Computed values

Q: What does vdW-DF2 give for a MgZn₂S₂Se(100) slab [Imm2, no. 44] (film thickness 11.7 Å) (remark: doubtful: it includes the strain energy of another functional's geometry)?
A: The surface energy per unit area is 0.53 J/m².

Q: What does r²SCAN give for a Sc₅SiSe₄(100) slab [I4/m, no. 87] (film thickness 12.8 Å)?
A: The surface energy per unit area is 0.96 J/m².

Task: estimate the LDA result for a double perovskite barium calcium tungstate(110) slab [Fm3̄m, no. 225] (film thickness 11.8 Å) (remark: doubtful: it includes the strain energy of another functional's geometry).
Answer: surface energy per unit area 1.06 J/m²

Task: estimate the PBEsol+D3(BJ) result for a CaMg₅As₄(112̄0) slab [P3̄m1, no. 164] (film thickness 8.6 Å) (remark: doubtful: it includes the strain energy of another functional's geometry).
Answer: surface energy per unit area 1.20 J/m²

Q: What does HSE06 give for a ScInCrF₆(100) slab [C2, no. 5] (film thickness 8.7 Å)?
A: The surface energy per unit area is 0.31 J/m².

Task: estimate the HISS result for a Ba₄Zn₂In(112̄0) slab [R3̄m, no. 166] (film thickness 8.6 Å) (remark: doubtful: it includes the strain energy of another functional's geometry).
Answer: surface energy per unit area 0.40 J/m²

Q: What does PET-OMAD-S (machine-learned potential) give for a MgCu₅(100) slab [C2/m, no. 12] (film thickness 7.8 Å)?
A: The surface energy per unit area is 1.85 J/m².

Task: estimate the r²SCAN result for a Zr₂Ta₃Ir(101̄0) slab [P6₃/mmc, no. 194] (film thickness 14.3 Å).
Answer: surface energy per unit area 2.52 J/m²

Task: estimate the BEEF-vdW result for a Hf₂ZnSi(010) slab [P2₁/m, no. 11] (film thickness 9.2 Å) (remark: doubtful: it includes the strain energy of another functional's geometry).
Answer: surface energy per unit area 2.10 J/m²

Q: What does HSE06 give for the (10-10) surface of Sc3Pt2Ga3 [P-62m] (6.1 Å film) (remark: doubtful: it includes the strain energy of another functional's geometry)?
A: The surface energy per unit area is 1.67 J/m².

Task: estimate the HSE06 result for the (010) surface of ScAgF4 [P21/c] (7.8 Å film) (remark: doubtful: it includes the strain energy of another functional's geometry).
Answer: surface energy per unit area 0.47 J/m²

Task: estimate the r²SCAN result for a Ti₃Ru(100) slab [Immm, no. 71] (film thickness 9.2 Å).
Answer: surface energy per unit area 2.49 J/m²

Q: What does MACE-MPA-0 (machine-learned potential) give for the (010) surface of TiTaAl4 [Cmcm] (12.2 Å film)?
A: The surface energy per unit area is 1.88 J/m².

Task: estimate the HSE06 result for the (100) surface of Ni7GaAs2 [I4/mmm] (3.6 Å film) (remark: doubtful: it includes the strain energy of another functional's geometry).
Answer: surface energy per unit area 1.55 J/m²

Task: estimate the WC result for the (100) surface of Ti8Si [I4/mmm] (17.2 Å film) (remark: doubtful: it includes the strain energy of another functional's geometry).
Answer: surface energy per unit area 2.32 J/m²

Q: What does vdW-DF3-opt2 give for a Pb₃Se₂Te(112̄0) slab [P3̄m1, no. 164] (film thickness 8.8 Å) (remark: doubtful: it includes the strain energy of another functional's geometry)?
A: The surface energy per unit area is 0.44 J/m².